## O vacancy near the interface of SiO2 on polar 4H-SiC surfaces, 0.7 Å into the amorphous SiO2 from interface 2, the C face, (000-1), of 4H-SiC against SiO2, at a site bonded to 1 C + 1 Si
HSE06 results
remark: one site in one model; this method missed its lab check
isotropic C-13 hyperfine coupling of the atom with the largest spin density, charge state +1: 86.6 MHz